Computed values

transition state 1 of the Ga(OH)2(H2O)-PH2 + OH⁻ reaction in water (Ga–P scission, cluster model of GaP), 2 further explicit waters, etchant at 1 mol/L, hydrolysis; at this point: Ga-O forms and Ga-P breaks by ωB97M-V/SMD//B3LYP-D4 -> Ga–P(leaving group) Wiberg bond index 0.25, partial charge on the central Ga from IAO population analysis 1.27 e, intrinsic atomic orbital (IAO) charge of the departing phosphorus -0.65 e, bond order (Wiberg) of the nascent Ga–O bond 0.39
the intermediate in the aqueous cleavage of the Ga-P bond of Ga(OH)2(H2O)-PH2 (a cluster model of GaP) by water, 1 further explicit water, in pure water, hydrolysis; at this point: with the bond whole and no new group other than water on the metal by ωB97M-V/SMD//B3LYP-D4 -> Ga–P(leaving group) Wiberg bond index 0.60, partial charge on the central Ga from IAO population analysis 1.23 e, intrinsic atomic orbital (IAO) charge of the departing phosphorus 0.28 e
second transition state in the aqueous cleavage of the Ga-P bond of Ga(OH)2(H2O)-PH2 (a cluster model of GaP) by acid hydrolysis with H3O⁺, 4 further explicit waters, etchant at 1 mol/L, hydrolysis; at this point: Ga-P breaks by ωB97M-V/SMD//B3LYP-D4 -> Ga–P(leaving group) Wiberg bond index 0.25, partial charge on the central Ga from IAO population analysis 1.31 e, intrinsic atomic orbital (IAO) charge of the departing phosphorus 0.14 e
GaP model cluster GaCl2(H2O)-PH2 at the second transition state of its gallium–phosphorus bond scission by HF in aqueous medium, 3 further explicit waters, etchant at 1 mol/L, a path on which the metal first binds the new group; at this point: H transfer by ωB97M-V/SMD//B3LYP-D4 -> Ga–P(leaving group) Wiberg bond index 0.80, partial charge on the central Ga from IAO population analysis 0.89 e, intrinsic atomic orbital (IAO) charge of the departing phosphorus 0.09 e